Calculated properties

Task: estimate the DFT-PBE result for monoclinic GaInSc2O6 in Cm (under uniaxial strain of +1.5% in the [010] direction, other dimensions fixed).
Answer: E_strain 1.792 meV/atom and uniaxial normal stress (compression negative) 3.054 GPa

Task: estimate the MACE-MPA-0 (machine-learned potential) result for hexagonal Ta2PbBa3O9 in P63/mmc (remark: without LO-TO splitting).
Answer: ω_max(Γ) 796 cm⁻¹

Task: estimate the DFT (LDA) result for cubic InAl3N4 in Pm-3m.
Answer: atomic volume 9 A^3/atom

Task: estimate the DFT-PBE result for SnSi4C5 in P3m1 (+2.25% shear strain between [1-100] and [11-20]).
Answer: hole conductivity effective mass (directional harmonic mean) 0.614 m0, E_strain 2.930 meV/atom and σ_shear 3.586 GPa

Q: What does WC give for tetragonal AgRb2SbI6 in P4/mmm?
A: The atomic volume is 41 A^3/atom.

Task: estimate the optB88-vdW result for SnHfO4 in P-421m.
Answer: hole conductivity effective mass (directional harmonic mean) 1.780 m0

Q: What does MACE-MPA-0 (machine-learned potential) give for tetragonal TaLi2SbO6 in P4/m?
A: The C44 is 76.85 GPa, the Poisson's ratio (Voigt–Reuss–Hill average) is 0.228, the longitudinal acoustic velocity (polycrystalline average) is 6.848 km s⁻¹, the polycrystalline transverse sound velocity is 4.064 km s⁻¹ and the Debye temperature from elastic wave velocities is 591.6 K.

Q: What does AM05 give for In3Al2As5 in I-4m2 (on the lattice of In3Al2P5)?
A: The CBM effective mass is 0.09 m0.